CuAl$_{2}$ (space group #140), freestanding 3.11-nm-thick (110)-oriented thin film, 29 atomic planes, both surfaces truncated at the Al plane 1.35 Å above the next Al plane, ordered array of 4.9 F adatoms per nm² on the upper surface; r2SCAN meta-GGA; z(F) − z(highest film atom) 1.11 Å; shortest F–Al adsorbate–substrate distance 1.85 Å